Computed values

- SrAlSiN3 [Cc, No. 9]: r2SCAN+rVV10 bulk modulus B 174 GPa